DFT results

* monoclinic Li4(BH4)Cl3 [Cc]: r²SCAN formation enthalpy -1.21 eV per atom
* Sr4O3(O2) [R-3m]: r²SCAN formation enthalpy -1.14 eV per atom
* cubic Sc2ON [Fd-3m]: r²SCAN formation enthalpy -2.77 eV per atom
* monoclinic LiW2N4H3 [Pm]: vdW-DF3-opt2 formation enthalpy -0.62 eV per atom